First-principles data

tetragonal Lu(BF4)F2 [I-4, No. 82] / r2SCAN meta-GGA / energy of formation: -3.69 eV per atom
tetragonal CsTlAg2Se2 [P4mm, No. 99] / r2SCAN+rVV10 / energy of formation: -0.57 eV per atom
VSeCl [I-4m2] / r2SCAN meta-GGA / energy of formation: -1.27 eV per atom
KZnP3O9 [R3] / r2SCAN meta-GGA / energy of formation: -2.21 eV per atom
cubic LaCu4Cl12 [Im-3, No. 204] / r2SCAN meta-GGA / energy of formation: -1.08 eV per atom
orthorhombic ordered ZrBr0.5Cl2.5 [Amm2, No. 38] / r2SCAN+rVV10 / energy of formation: -2.02 eV per atom
PaCoGeH2 [P-6m2] / r2SCAN+rVV10 / energy of formation: -0.39 eV per atom
cubic KPtGe [P2_13, No. 198] / r2SCAN meta-GGA / energy of formation: -0.47 eV per atom
triclinic GaV3O6 [P1, No. 1] / r2SCAN+U+rVV10 / energy of formation: -2.42 eV per atom
monoclinic Mg(OH)2·H2O [Cc, No. 9] / r2SCAN meta-GGA / energy of formation: -1.53 eV per atom
orthorhombic Cs2Ta4O11 [Imm2, No. 44] / r2SCAN meta-GGA / energy of formation: -2.93 eV per atom
tetragonal ZnInAlTe4 [I-4, No. 82] / r2SCAN+rVV10 / energy of formation: -0.51 eV per atom
cubic LiMnPdGe [F-43m, No. 216] / DFT (PBE) / energy of formation: -0.31 eV per atom
hexagonal CsTaO2Br2 [P-62m, No. 189] / r2SCAN+rVV10 / energy of formation: -2.36 eV per atom
orthorhombic sodium tetrafluoroferrate [Cmmm, No. 65] / r2SCAN+U / energy of formation: -2.76 eV per atom
orthorhombic Tl2HgSiTe4 [C222, No. 21] / r2SCAN+rVV10 / energy of formation: -0.21 eV per atom
Li2PdGe [F-43m] / r2SCAN meta-GGA / energy of formation: -0.55 eV per atom
tetragonal Tl2HgGeO4 [I-42m, No. 121] / r2SCAN+rVV10 / energy of formation: -0.98 eV per atom
NaHSe [P3112] / r2SCAN meta-GGA / energy of formation: -0.70 eV per atom [measured: NaHSe (phase not stated): formation enthalpy -27.8 kcal/mol (298 K)]
tetragonal UHTe [P4/nmm, No. 129] / r2SCAN meta-GGA / energy of formation: -0.93 eV per atom
orthorhombic Cs4Cu3F8 [Immm, No. 71] / DFT (PBE) / energy of formation: -2.04 eV per atom
K [Im-3m] / r2SCAN+rVV10 / energy of formation: 0.00 eV per atom
KZnSb [P63/mmc] / HSE06 hybrid DFT / energy of formation: -0.49 eV per atom
trigonal Li4Sc2Nb2C3 [P-3m1, No. 164] / r2SCAN meta-GGA / energy of formation: -0.42 eV per atom
hexagonal BaMg4SiAs2 [P6_3/mmc, No. 194] / r2SCAN+rVV10 / energy of formation: -0.79 eV per atom
Ti2Cl [P-3m1] / rev-vdW-DF2 / energy of formation: -0.80 eV per atom
rhombohedral LiCo2TeO6 [R3, No. 146] / r2SCAN+U / energy of formation: -1.46 eV per atom
monoclinic ordered Ba0.5Ca0.5I2 [C2/m, No. 12] / r2SCAN+rVV10 / energy of formation: -1.90 eV per atom
SBr3Cl [I-43m] / r2SCAN+rVV10 / energy of formation: -0.05 eV per atom
orthorhombic Na2CdSe2 [Ibam, No. 72] / HSE06 hybrid DFT / energy of formation: -0.99 eV per atom
monoclinic zinc disulfate [C2/c, No. 15] / r2SCAN meta-GGA / energy of formation: -1.43 eV per atom
trigonal Be6B2Se9 [P31m, No. 157] / r2SCAN meta-GGA / energy of formation: -0.67 eV per atom